Calculated properties

Formula & Symmetry & Theory & E$_f$ [eV per atom] \\
\hline
K$_3$OI & Pm$\bar{3}$m, no. 221 & r2SCAN+rVV10 & -1.44 \\